We ran r2SCAN+rVV10 on an unsupported (211) nanosheet comprising 2 cationic layers of antipolar Pbca-ZrO$_{2}$ (indexed on a 10.1 × 5.3 × 5.1 Å cell, bare) (remark: not checked against measurements; it may have no barrier to the lower form; only metastable) and found that its energy above the lowest structure found for this film is 46 meV per cation.